Formula	Space group	System	Method	Remark	Result
CaGeN	P4/nmm, tetragonal	+1% strain applied along the [001] axis	MACE-MPA-0 (machine-learned potential)	-	energy relative to the unstrained cell 1.071 meV/atom; uniaxial stress, positive in tension 2.111 GPa
SnGeO4	I-4m2	-	DFT (r2SCAN)	doubtful	mean lattice thermal conductivity at 300 K 12.50 W/(m K); lattice thermal conductivity across the c axis at 300 K 13.22 W/(m K); lattice thermal conductivity along the c axis at 300 K 11.06 W/(m K); mean lattice thermal conductivity at 300 K with a single isotope of each element 12.67 W/(m K)
MgBeZn2Se4	P3m1	-	MS1	-	hole mass (harmonic mean over directions) 0.438 m_e
aluminum tetraoxycarbide (Al4CO4)	Cmc2_1, orthorhombic	-1% strain applied along the [010] axis	DFT (r2SCAN)	-	longest distance from C to its first shell of neighbours 1.953 Å; mean transverse strain 0.264 %
Bi4As2Se3	P-3m1, trigonal	-3% strain applied along the [1-100] axis	rVV10	without LO-TO splitting	top optical phonon 167 cm⁻¹
Y2RuNi	P4/mmm, tetragonal	-	MACE-MPA-0 (machine-learned potential)	-	energy of formation -0.4 eV per atom
lithia (Li2O)	P4_2/mnm, tetragonal	+0.75% strain applied along the [100] axis	DFT-PBEsol	-	energy relative to the unstrained cell 0.017 meV/atom; uniaxial stress, positive in tension 0.082 GPa
Ga6P5Sb	P3m1	-	GFN1-xTB (tight binding)	-	shear modulus (Hill average) 25.64 GPa; Young's modulus (Hill average) 68.21 GPa; elastic constant C11 98.88 GPa; elastic constant C12 63.90 GPa; elastic constant C13 33.67 GPa; elastic constant C33 142.6 GPa